Calculated properties

BEEF-vdW predicts that ordered LiIn<sub>2</sub>BiSe<sub>1.5</sub>S<sub>0.5</sub> [C2, no. 5] (remark: doubtful: it includes the strain energy of another functional's geometry) has an energy of mixing ΔE<sub>mix</sub> (reference states: LiIn<sub>2</sub>BiSe<sub>2</sub> and LiIn<sub>2</sub>BiS<sub>2</sub>, both in space group I-4m2) of 0.049 meV per atom.
BEEF-vdW gives LiIn<sub>2</sub>BiSeS [Imm2, no. 44] (remark: doubtful: it includes the strain energy of another functional's geometry) an energy of mixing ΔE<sub>mix</sub> (reference states: LiIn<sub>2</sub>BiSe<sub>2</sub> and LiIn<sub>2</sub>BiS<sub>2</sub>, both in space group I-4m2) of 1.934 meV per atom.